First-principles data

compound	theory	remark	result
Fm-3m Pd(111) on R-3m BaSiF6(11-20)	r2SCAN+rVV10 with HSE06 band edges	this method failed a lab check: a barrier's change between two metals on one substrate	electron injection barrier 4.82 eV; hole injection barrier 5.50 eV
HfN (100) with a SiO₂ (001) (P4₁2₁2) overlayer	r2SCAN+rVV10	this method missed its lab check	high-frequency relative permittivity ε_∞ of the film normal to the interface 2.25
NbSe₃ (101̄)/cubic C (110) stack	r2SCAN+rVV10 with HSE06 band edges	this method failed a lab check: a barrier's change between two metals on one substrate	electron injection barrier 3.64 eV; hole injection barrier 1.67 eV
crystalline Ag₃Ta electrode on a-Al₂O₃, with 4.5 O/nm² at the interface	r2SCAN with HSE06 band edges	a learned potential made the glass; doubtful	hole injection barrier 3.565 eV
TiCu₂Al contact to α-Ga₂O₃ (0001)	r2SCAN with HSE06 band edges	this method failed its lab check	electron injection barrier 0.41 eV; hole injection barrier 4.21 eV
NbAu2 on diamond(111)	r2SCAN with HSE06 band edges	this method failed its lab check	electron injection barrier 3.98 eV; hole injection barrier 1.32 eV
C2/m Ga4GeO8(001) on Cmcm CaPtO3(011)	r2SCAN+rVV10	-	work of separation 2.44 J/m^2; closest atomic contact across the interface 1.91 angstrom; interface dipole potential step ΔV 0.70 eV
largely disordered BeTi electrode on a-HfSiO₄, with 4.5 O/nm² at the interface	r2SCAN with HSE06 band edges	a learned potential made the glass; doubtful	hole injection barrier 4.987 eV
P2/c MgWO4(110) on I-42d CuBSe2(110)	r2SCAN+rVV10	-	work of separation 0.64 J/m^2; closest atomic contact across the interface 1.43 angstrom; interface dipole potential step ΔV -0.31 eV
VIr₃ contact to H-terminated diamond (110)	r2SCAN with HSE06 band edges	this method failed its lab check	electron injection barrier 4.84 eV; hole injection barrier 0.46 eV
La₀.₅Y₀.₅InO₃/LaScO₃ heterojunction, pseudomorphic on LaScO₃(001)	a dielectric-dependent hybrid + spin-orbit coupling	this method failed a lab check: barrier for electrons	conduction band offset E_c(LaScO₃) − E_c(La₀.₅Y₀.₅InO₃) 1.230 eV
Ca0.5Pb0.5SnO3/La0.5Y0.5GaO3 on SrTiO3(001)	a dielectric-dependent hybrid + spin-orbit coupling	-	valence band offset E_v(Ca₀.₅Pb₀.₅SnO₃) − E_v(La₀.₅Y₀.₅GaO₃) 1.154 eV; calculated bandgap of Ca₀.₅Pb₀.₅SnO₃ 3.514 eV; calculated bandgap of La₀.₅Y₀.₅GaO₃ 5.928 eV
Li contact to AlP (110)	r2SCAN	-	interface energy per unit area -1.96 J/m^2
Ni (111) with a HfSiO₄ (101) overlayer	r2SCAN+rVV10	this method missed its lab check	high-frequency relative permittivity ε_∞ of the film normal to the interface 3.77
β-Al₀.₇₅In₀.₂₅GaO₃/β-(In₀.₁₂₅Ga₀.₈₇₅)₂O₃ heterojunction, pseudomorphic on β-Ga₂O₃(010)	a dielectric-dependent hybrid + spin-orbit coupling	-	conduction band offset E_c(β-(In0.125Ga0.875)2O3) − E_c(β-Al0.75In0.25GaO3) -0.732 eV; calculated bandgap of β-Al₀.₇₅In₀.₂₅GaO₃ 5.541 eV; calculated bandgap of β-(In0.125Ga0.875)2O3 4.846 eV
Au (111) with a trigonal GeO₂ (101̄0) overlayer	r2SCAN+rVV10	an idealized interface; this method failed its lab check	relaxed-ion inverse interface capacitance -1.7 m²/F; interface contribution to EOT (relaxed ions) -0.6 angstrom
amorphous Y0.7Ge0.3O1.65 on GaN	r2SCAN with hybrid band edges	a learned potential made the glass; this method failed a lab check: barrier for electrons	CBO (barrier for electrons) 1.395 eV
Ge (110) with an AlAs (110) overlayer, fit 2	r2SCAN+rVV10	-	work of separation 1.58 J/m^2; minimum atom–atom separation across the interface 2.48 angstrom; interfacial dipole shift -0.02 eV
1L-ZrSSe/1L-SnSe₂	r2SCAN+rVV10 with HSE06 band edges	this method failed a lab check: barrier for holes	valence band offset E_v(SnSe₂) − E_v(ZrSSe) -0.201 eV
InGaAs₂ (112) [zincblende (110)] with a CuAlTe₂ (110) overlayer, fit 2	r2SCAN+rVV10	-	work of separation 1.22 J/m^2; minimum atom–atom separation across the interface 2.33 angstrom; interfacial dipole shift 0.08 eV
crystalline Ir₃Tc electrode on a-Al₂O₃, with 2 O/nm² at the interface	r2SCAN	a learned potential made the glass; this method failed its lab check	eWF 5.297 eV
La3S4 on SiGe(001)	r2SCAN with HSE06 band edges	this method failed its lab check	electron injection barrier 0.29 eV; hole injection barrier 0.75 eV
NiAl (110)/NaF (001) (rock salt type)	r2SCAN+rVV10	-	interfacial distance 2.27 angstrom
a-Al₀.₈Ta₀.₂O₁.₂₄N₀.₃₁ on a 4H-SiC substrate	r2SCAN with hybrid band edges	a learned potential made the glass; this method failed a lab check: barrier for electrons	CBO (barrier for electrons) 0.691 eV
CuAu (101)/Ta₂Si (101) (CuAl2 type)	r2SCAN+rVV10	-	work of separation 3.57 J/m^2; work of adhesion (limited to the metal's work of cohesion) 2.81 J/m^2; Young contact angle θ_Y 0 degrees; interfacial distance 1.90 angstrom
HgMgS (Hg fraction 0.0625)/SiGe (Ge fraction 0.90625) heterojunction, pseudomorphic on Ge(110)	HSE06 + spin-orbit coupling	-	valence band offset E_v(Hg₀.₀₆₂₅Mg₀.₉₃₇₅S) − E_v(Si₀.₀₉₃₇₅Ge₀.₉₀₆₂₅) -2.918 eV; calculated bandgap of Hg₀.₀₆₂₅Mg₀.₉₃₇₅S 3.793 eV; calculated bandgap of Si₀.₀₉₃₇₅Ge₀.₉₀₆₂₅ 0.749 eV
P4/mmm PdHg(101) on P-4m2 HgCdTe2(100) [zincblende (110)]	r2SCAN+rVV10	-	closest atomic contact across the interface 2.65 angstrom; interface dipole potential step ΔV 0.09 eV
largely disordered LuMo electrode on a-Al₂O₃, with 2 O/nm² at the interface	r2SCAN	a learned potential made the glass	electrode work function (WF) after interface cleavage 3.150 eV; unrelaxed W_sep 4.104 J/m^2
ScGa contact to ZnO (101̄0)	r2SCAN	-	interface energy per unit area -3.56 J/m^2
monolayer Sb₂Te₃/Pd (110)	r2SCAN+rVV10 with HSE06 band edges	the sheet didn't stay whole; this method failed a lab check: a barrier's change between two contacts, against spectra	electron injection barrier 0.206 eV; hole injection barrier 0.528 eV
Ni contact to β-Ga₂O₃ (100)	r2SCAN	-	interface energy per unit area 2.16 J/m^2
CrSBr (001)/CaMgC₂O₆ (101̄1) heterointerface	r2SCAN+rVV10 with HSE06 band edges	-	valence band offset E_v(CrSBr) − E_v(CaMgC₂O₆) 0.33 eV; conduction band offset E_c(CrSBr) − E_c(CaMgC₂O₆) -5.13 eV